First-principles data

* CaSn3Ta2O12 (space group C2/c): r²SCAN+rVV10 E_form -2.59 eV per atom
* ZnSbCl7 (space group C2): r²SCAN+rVV10 E_form -1.06 eV per atom
* MoPdAg2 (space group C2/m): r2SCAN E_form -0.01 eV per atom
* CaCuFeLaO5 (space group P4mm): r²SCAN+U E_form -2.42 eV per atom
* GeScTa (space group I4/mmm): r2SCAN E_form -0.64 eV per atom
* AlPO4 (space group R3m): r2SCAN E_form -2.65 eV per atom; vs measured: AlPO4 (phase not stated): formation enthalpy = -1733 kJ/mol (298 K)
* tetragonal CuO2Sr: r²SCAN+U E_form -1.98 eV per atom
* Y5B2 (space group P-6m2): r2SCAN E_form -0.21 eV per atom
* Mo2N3W (space group C2/m): r2SCAN E_form -0.52 eV per atom
* NiO5Sn2 (space group P63/mmc): r²SCAN+U+rVV10 E_form -1.50 eV per atom
* As2CaFe2N6Nb2SSr2Y2 (space group I4/mmm): r2SCAN E_form -1.40 eV per atom
* Sr2LuMn2FeO9 (space group Pnma): r²SCAN+U E_form -2.61 eV per atom